DFT results

Ga3Sb2P (Imm2), (010) surface, 12.5 Å film | PBE (remark: doubtful: it includes the strain energy of another functional's geometry) | surface energy 0.46 J/m2
Hf₂Pd (100) surface (I4/mmm), film thickness 9.8 Å | r2SCAN+D3(BJ) (remark: doubtful: it includes the strain energy of another functional's geometry) | surface energy 2.54 J/m2
marcasite-type CuSe₂ (010) surface, film thickness 15.6 Å | MACE-MPA-0 (machine-learned potential) | surface energy 0.10 J/m2
SnSi4C3Ge2 (R3m), (11-20) surface, 3.5 Å film | PBE | surface energy 0.54 J/m2
PdTeSe (112̄0) surface (P3m1), film thickness 9.8 Å | r2SCAN+rVV10 (remark: doubtful: it includes the strain energy of another functional's geometry) | surface energy 0.79 J/m2
L10 NiFe (110) surface (P4/mmm), film thickness 3.5 Å | PBEsol | surface energy 2.73 J/m2
SnCd₂F₆ (100) surface (I4/mmm), film thickness 4.0 Å | optB88-vdW (remark: doubtful: it includes the strain energy of another functional's geometry) | surface energy 0.50 J/m2
TiSiC₂ (112̄0) surface (R3m), film thickness 9.5 Å | LDA (remark: doubtful: it includes the strain energy of another functional's geometry) | surface energy 2.35 J/m2